Computed values

* InGaZnO₄ with an amorphous structure, Zn atom (bonded to 4 O; 3.58 Å from the defect) at an O vacancy holding two H (charge +2; as one H on metal and a hydroxyl; the missing O was bonded to 2 Ga and 1 Zn; nearest metals Ga at 1.8 Å, Ga at 1.9 Å, Zn at 2.5 Å, Zn at 3.9 Å and Ga at 3.9 Å): r²SCAN (remark: such values missed their lab check; a learned potential made the glass) ⁶⁷Zn NMR quadrupolar coupling parameter C_Q -27.0 MHz, η_Q 0.74